First-principles data

Calculations on Pb replacing As (PbAs) (site 2 of 3) in Cu₃PtSr₂As₄ [P4̄m2, #115] (doped with 12.5% lead) with r2SCAN meta-GGA yield a density of states within about 0.4 eV of the Fermi energy of 0.333 states/eV per atom. Calculations on Mg₃CaB₁₆ [Pm, #6] with DFT (PBEsol) yield a calculated band gap of 0.2 eV. With r2SCAN meta-GGA, we obtain for a (101)-oriented CoIrTi₄ surface [P4/mmm, #123] (11.5 Å slab) an E_vac − EF of 3.2 eV. With rVV10, we obtain for Bi₂PoSe₂ [R3m, #160] a bulk modulus B of 40 GPa. With DFT-LDA, we obtain for a sheet of MnTe2S6 [C2/m] (2 layers) a net spin moment of 0.3 μ_B/atom. Calculations on BaBePH [P3m1] with SCAN+rVV10 yield an average volume per atom of 17 Å³ per atom. Calculations on the (10-10) surface of Pt3Cu2 [P-3m1] (4.7 Å film) with r2SCAN meta-GGA yield a density of states within about 0.2 eV of the Fermi energy of 0.952 states/eV per atom. Calculations on NiSe4S2F2 [Cm] with r²SCAN+rVV10 yield a calculated band gap of 0.8 eV. Experimentally, PtSe2 (P-3m1) has a = 3.73, c = 5.07 Å (CdI2 type, X-ray diffraction). With r²SCAN+D3(BJ), we obtain for 1T-platinum(IV) selenide an a of 3.729 Å and a cell parameter along the c axis of 5.237 Å. Calculations on Sn₆InRh₄ [I4̄2m, #121] with HSE06 hybrid DFT yield a calculated band gap of 0.0 eV. Calculations on Sc3PdCu8 [P3m1] with N12 yield a density of states within about 0.4 eV of the Fermi energy of 0.644 states/eV per atom. With HSE06 hybrid DFT, we obtain for PbCsSe₃ [P1̄, #2] a formation energy per atom of -0.6 eV atom⁻¹. Calculations on a neutral Cu vacancy (next to 2 Al and 10 Cu) in Cu7Al [Fm-3m] (32-atom cell) with HISS yield a density of states within about 0.4 eV of the Fermi energy of 0.217 states/eV per atom. With HSE06 hybrid DFT, we obtain for Ni replacing Si (NiSi) in Al₃FeTi₃Si₂ [P31m, #157] (1/6 substitution) a substitution energy E_sub of -0.1 eV. With r2SCAN meta-GGA, we obtain for Sc₃LuC₃ [Cc, #9] a bulk modulus B of 113 GPa. Calculations on a (001)-oriented TlAg₂AsS₄ surface [I222, #23] (12.1 Å slab) with r2SCAN meta-GGA yield a valence band maximum below the vacuum level of 5.4 eV.